We ran DFT-r2SCAN on Fe4CoNi3B4 (Amm2, orthorhombic) (remark: doubtful: it includes the strain energy of another functional's geometry) and found that its ΔH_mix relative to Co5Ni3B4 (Amm2) and Fe5Ni3B4 (Amm2) is -10.96 meV atom⁻¹.